Compound & Space group & Theory & Remark & net magnetic moment μ [μB per atom] \\
\hline
tsumoite (bismuth monotelluride) & - & DFT-PBEsol & - & 0.00 \\
terbium chromium carbide Tb2Cr2C3 & No. 12 & DFT-r2SCAN & 4f moments left out & 0.00 \\
Cu2HgSiTe2Se2 & No. 5 & r²SCAN+rVV10 & - & 0.00 \\
cesium oxide Cs4O & No. 141 & rev-vdW-DF2 & - & 0.00 \\
neodymium molybdenum oxide Nd2Mo4O15 & No. 2 & DFT-HSE06 & 4f moments left out & 0.00 \\
C15b Laves phase MgCu4Sn & - & DFT-r2SCAN & - & 0.00 \\
hafnium tin oxide Hf3SnO8 & No. 3 & r²SCANh & - & 0.00 \\
calcium vanadium oxide Ca6VO8 & No. 225 & r²SCAN+U & the magnetic order is undecided & 0.07 \\
aluminum titanium oxide AlTi2O5 & No. 63 & DFT-r2SCAN & - & 0.12 \\
Ga2TeS2 & No. 109 & r²SCAN+rVV10 & - & 0.00 \\
barium thorium sulfide BaTh2S5 & No. 14 & r²SCAN+rVV10 & - & 0.00 \\
tolovkite (IrSbS) & - & r²SCAN+D4 & - & 0.00 \\
FeAl2O4 (ferrous aluminate) & No. 141 & r²SCAN+U & - & 0.00 \\
C12A7 electride (C12A7:e-) & - & DFT-r2SCAN & - & 0.00 \\
Ba4CaMn2MoO12 & No. 160 & r²SCAN+U & - & 0.00 \\
barium iridium germanide BaIrGe3 & No. 107 & DFT-r2SCAN & - & 0.00 \\